Sc8AsP5S2 (space group Immm) was studied in MS1 (remark: doubtful: it includes the strain energy of another functional's geometry), where its formation energy from the elements equals -1.71 eV per atom.

Within PET-MAD-S 1.6 (machine-learned potential), PbFBr (space group Cmcm) (started as Cmcm) (remark: doubtful: it includes the strain energy of another functional's geometry) is found to have a formation energy from the elements of -1.88 eV per atom.

monoclinic Sr2LuNbO6 (space group C2/m) was studied in DFT (LDA) (remark: doubtful: it includes the strain energy of another functional's geometry), where its formation energy from the elements equals -3.47 eV per atom.

Within DFT-HSE06, hexagonal ZnPbGe4N2 (space group P-6m2) (remark: doubtful: it includes the strain energy of another functional's geometry) is found to have a formation energy from the elements of 0.47 eV per atom.

Within DFT-r2SCAN, Na3BrI2 (space group Cc) (P1 order with 56% unlike pairs) (remark: doubtful: it includes the strain energy of another functional's geometry) is found to have a formation energy from the elements of -1.62 eV per atom.

Within DFT-HSE06, Sr2Se3 (space group P-1) is found to have a formation energy from the elements of -1.70 eV per atom.

Within DFT-PBEsol, MgZnSSe (space group R3m) is found to have a formation energy from the elements of -0.99 eV per atom.

trigonal BaPb2Te3 (space group P-3m1) was studied in DFT-HSE06, where its formation energy from the elements equals -0.97 eV per atom.